Simulation summary

| Crystal | Symmetry | Method | Remark | Formation energy [eV per atom] | experimental value |
|---|---|---|---|---|---|
| Li2SnF6 | No. 162 | DFT-r2SCAN | - | -3.0 | - |
| ordered GaSe0.75S0.25 | No. 8 | MACE-MPA-0+D3(BJ) (machine-learned potential) | - | -0.6 | - |
| K2NaAlAs2 | No. 72 | DFT-PBEsol | doubtful: it includes the strain energy of another functional's geometry | -0.6 | - |
| YScAl2N4 | No. 65 | MACE-MPA-0 (machine-learned potential) | - | -1.2 | - |
| V3Ta2NbC6 | No. 174 | DFT (LDA) | doubtful: it includes the strain energy of another functional's geometry | 0.0 | - |
| InTe | No. 194 | DFT (LDA) | doubtful: it includes the strain energy of another functional's geometry | -0.3 | InTe (I4/mcm): formation enthalpy = -17.2 kcal/mol, or -0.373 eV/atom (298 K) |
| AuCuSn2 | Pnnm | optB88-vdW | doubtful: it includes the strain energy of another functional's geometry | -0.1 | - |
| CsGeBr2Cl | No. 8 | DFT-PBE | - | -1.3 | - |
| GaAl3O6 | R-3 | MACE-MPA-0 (machine-learned potential) | - | -2.9 | - |
| ordered AlAs0.75P0.25 | No. 215 | DFT-PBEsol | - | -0.5 | - |
| Hg2PBr | R3m | revPBE | - | -0.3 | - |
| Ta5Sb2As2 | C2/m | DFT-PBEsol | - | -0.4 | - |